First-principles data

A pair made of a carbon interstitial and substitutional carbon in c-elemental silicon (charge 0, D2d symmetry, local vibrational mode: the 2nd highest of 3, 2-fold degenerate) was studied in RPBE at r2SCAN's lattice (remark: the ground state's spin is unsure), where its harmonic vibrational frequency (64-site supercell, single k-point) equals 741 cm-1.